Simulation summary

optB88-vdW run on CaPdGa2Ge [I4mm] finished: formation energy per atom = -0.58 eV per atom
DFT-PBEsol run on LuFeSi [P4/nmm, #129] finished: compression modulus = 118 GPa
DFT-PBEsol run on Ta6WMo [I4/mmm] finished: compression modulus = 228 GPa
GLLB-SC run on C2HgN2Se2 [C2/m] finished: harmonic mean of the directional hole effective masses = 1.239 m_0